[HSE06 (partly with r2SCAN force constants) + T-matrix] β-SiC, Mn dopant on a C site, q = +1, 2 unpaired spins, Mn relaxed into an interstitial-vacancy-like geometry (remark: not checked against measurements; the defect's scattering is probably a little low; a charged defect's resonance can depend on the cell's size; leaves out scattering by the defect's spin or reorientation; from a small supercell, whose images affect the defect strongly): minimum resonant phonon-scattering frequency, sharp or broad, from the phase shifts δ(ω) = 4.4 THz